## ordered Ag$_{2}$HgSi$_{0.5}$Ge$_{0.5}$S$_{3}$Te in Pm
OFR2 results
remark: doubtful: it includes the strain energy of another functional's geometry
energy of mixing from Ag2HgGeS3Te and Ag2HgSiS3Te in the Cm structure: 0.563 meV/atom